Computed values

DFT (r2SCAN) gives AgBi2O6 [C2/m] (remark: the magnetic order is undecided) a highest magnetic moment on any atom of 0.41 μB, a saturation magnetisation μ_0M_s of 0.00 T and a Fermi-level spin polarization magnitude of 0.00 %.
r2SCAN+U gives Sm9Fe8Ge12O48 [P1] (remark: 4f moments left out; the magnetic order is undecided) a highest magnetic moment on any atom of 4.00 μB, a saturation magnetisation μ_0M_s of 0.00 T and a magnetic energy difference ΔE = E_other − EFM (lowest-energy other order) of -6 meV per magnetic atom.